Calculated properties

PBEsol ΔSCF on r2SCAN geometries gives Al on Y's site next to a vacancy of O in cubic Y2O3 (Ia-3) (charge -2, on the Y site with 6 O at 2.25 to 2.33 Å, atom: Y with 5 O at 2.24 to 2.44 Å, 2.2 Å from the defect) (remark: such values missed their lab check, which had only other elements) an yttrium 3d core-electron binding energy minus its value at the same site in the defect-free lattice of -1.24 eV and an Y 3d XPS chemical shift vs. the mean of all yttrium sites in the defect-free crystal of -1.26 eV. PBEsol ΔSCF on r2SCAN geometries predicts that an Y-on-Hf substitution adjacent to a Sc-on-Hf substitution in ordered Hf₀.₅Zr₀.₅O₂ (Pc) (polar orthorhombic phase, Hf and Zr in alternate (001) planes, charge 0, atom: Y with 7 O at 2.16 to 2.35 Å, part of the defect) (remark: such values missed their lab check, which had only other elements) has an Y 3d XPS chemical shift vs. Y on the Hf site (q = -1) of -0.02 eV.